Simulation summary

Q: What does r2SCAN give for InGa3Al4N8 in R3m?
A: The volume is 11.4 Å³/atom.

Q: What does rVV10 give for ZrTiSe4 in P2/m (remark: without LO-TO splitting)?
A: The highest zone-center phonon is 264 cm-1.

Q: What does DD-RSH-CAM give for Mg3SSe2 in Immm (at 10 GPa)?
A: The calculated smallest direct gap is 3.451 eV.

Q: What does PET-OMat-S (machine-learned potential) give for ScRhAg2 in I4/mmm (remark: without LO-TO splitting)?
A: The highest zone-center phonon is 213 cm-1.

Q: What does HSE06 give for ZnAlBO4 in I-4 (at 8 GPa)?
A: The calculated smallest direct gap is 6.589 eV.

Task: estimate the PBEsol result for ScTiB4 in P6/mmm (2 + 2 superlattice).
Answer: volume 9.1 Å³/atom

Task: estimate the PET-MAD-S 1.6 (machine-learned potential) result for Cd2SnGeP4 in I-4 (remark: without LO-TO splitting).
Answer: highest zone-center phonon 355 cm-1

Task: estimate the HSE06 result for SrPbTi2O6 in Pmm2 (lattice fixed to that of CaPbTi2O6).
Answer: calculated band gap 3.92 eV
As measured, Pb0.5Sr0.5TiO3 (alloy) has an optical gap of 3.55 eV (film).

Task: estimate the r2SCAN result for GaB3AsBi3 in Cm.
Answer: formation energy 0.51 eV/atom

Q: What does HISS give for In5AlAs6 in P3m1?
A: The volume is 27.0 Å³/atom.

Q: What does PBEsol give for Be2SiCN4 in I212121?
A: The hole mass (harmonic mean over directions) is 1.366 m_e, the shear modulus (Hill average) is 175.7 GPa, the Young's modulus (Hill average) is 430.5 GPa, the highest zone-centre vibration of the computed cell is 1023 cm⁻¹, the Poisson's ratio (Hill average) is 0.225 and the longitudinal speed of sound in a polycrystal is 12.50 km/s.

Task: estimate the r2SCAN result for In4GaP4Sb in Imm2.
Answer: lowest optical phonon at the zone centre (negative if imaginary) 38.16 cm⁻¹